First-principles data

α-cristobalite SiO<sub>2</sub>(101) at a surface fluorine coverage of 4.9 nm⁻², N atom (in C6H18N3Zr; bonded to 2 C and Zr; one of 2 alike) of reacted Zr(NMe2)4 (split into C6H18FN3Zr (with F from the slab, on O and Si) and C2H6N (on Si)), θ = 0.61 nm⁻² | HSE06 ΔSCF on r2SCAN+rVV10 geometries (remark: not checked against measurements; other products may be lower) | N 1s core-level shift relative to N bonded to 2 C and Zr in gas-phase Zr(NMe2)4: 1.32 eV